Simulation summary

| compound | symmetry | system | method | density of states within about 0.4 eV of the Fermi level [states/eV per atom] | spin polarisation near the Fermi level [%] | largest spin moment on one atom [μB] |
|---|---|---|---|---|---|---|
| Co₁₂MoTaTi₂ | Fmm2 | at 2.5 GPa | BEEF-vdW | 1.198 | -29.13 | 0.830 |